First-principles data

According to DFT (r2SCAN), a (10-10)-oriented surface of hexagonal Ti6AuAs2 (space group No. 189) (18.2 Å thick layer) has a computed band-gap energy of 0.00 eV.
According to DFT (r2SCAN), Nb6WRh (space group I4/mmm) has a N(E) within ~0.4 eV of E_F of 0.744 states/eV per atom.